compound & space group & system & theory & remark & result \\
\hline
tetragonal WSi$_{2}$ & I4/mmm, no. 139 & $\mathrm{Au_{i}}$ & optB86b-vdW on r2SCAN geometries & not checked against measurements; may not be converged with the cell's size & impurity formation energy of Au with μ_Au = E$_{bulk}$(Au) 6.06 eV \\
zinc-blende SiGe & F-43m & S on Si's site, an ordered alloy, charge 0, atom: Si with 4 Ge at 2.39 to 2.41 Å, 3.9 Å from the defect & r2SCAN ΔSCF & such values missed their lab check; one k-point can split like atoms by about 0.3 eV; the frozen core may make Si's shifts 10 to 20% too large & binding-energy shift of the Si 2p photoemission peak from its position in the defect-free material 0.09 eV; initial-state component of the silicon 2p XPS chemical shift, referenced to the defect-free host 0.10 eV; screening contribution to the Si 2p binding-energy shift with respect to the pristine crystal -0.01 eV \\
the gas-phase dissociation Rh(acac)(CO)⁻ → Rh(acac)⁻ + CO & - & acac: acetylacetonato & ωB97M-V//ωB97X-D3(BJ) & not checked against measurements; a ground state's spin is unsure; spin-contaminated & D(0 K) 2.91 eV \\
aqueous-phase reaction SiH$_{2}$(OH)-Si(SiH$_{3}$)(GeH$_{3}$)$_{2}$ + F⁻ (Si–Si cleavage, SiGe cluster model) & - & associative pathway, 3 additional explicit waters, etchant concentration 1 mol/L & ωB97M-V/SMD//B3LYP-D4 & this method missed its lab check & free energy of the pre-reaction complex with respect to the isolated reactants at 25 °C 22.5 kJ/mol; activation free energy from the separated reactants to the first transition state (Si–F bond formation) at 25 °C 42.5 kJ/mol; relative Gibbs energy of intermediate 1 (adduct, 25 °C, separated reactants = 0) 29.3 kJ/mol; ΔG$_{TS2}$ (Si-Si breaking, T = 25 °C, relative to the free reactants) 48.8 kJ/mol; relative Gibbs energy ΔG of INT2 (bond cleaved, incoming group bound to the central atom, 25 °C, separated reactants as zero) 13.3 kJ/mol; G(TS3, H transfer) − G(isolated reactants) at 25 °C 25.0 kJ/mol \\
aniline adsorbed on β-Si3N4(0001) with 6.0 OH and 6.0 NH per nm² & - & associative (non-dissociative) adsorption at 0.67 nm⁻² & CCSD(T)-corrected RPA+rSE//r2SCAN+rVV10 & not checked against measurements; the cluster correction is less sure than usual; the surface is metastable, as it has a lower form & adsorption energy, negative when adsorption is favourable -0.66 eV \\
an O vacancy near the interface of amorphous Al2O3 on β-Ga2O3(-201) & - & 6.0 Å into the β-Ga2O3 from interface 2, at a site bonded to 4 Ga & HSE & one site in one model; shallow levels aren't counted & stable charge with the Fermi level at the VBM of β-Ga2O3 2 e; stable charge with the Fermi level at the CBM of β-Ga2O3 0.00 e \\
wz-Al$_{0.67}$Sc$_{0.33}$N with a cation-site Ga concentration of 50% & - & fully relaxed, single Ga$_{24}$Sc$_{16}$Al$_{8}$N$_{48}$ SQS & DFT-LDA & the same calculation in HSE06 missed its lab check & theoretical energy band gap (counting any defect levels) 2.94 eV \\
amorphous SiO$_{2}$ with 4.1 OH/nm² & - & RuO4 adsorbed on a full inhibitor layer of butylphosphonic acid (bound by BuPO3H2 + OH* → PC4H10O3* + H2O; 3.4 per nm²), 1.45 nm² supercell & HSE06-D3(BJ)//r2SCAN+rVV10 & not checked against measurements; one patch of a glass that a learned potential made; the slab has a lower form & non-dissociative adsorption energy (negative if bound) -0.70 eV \\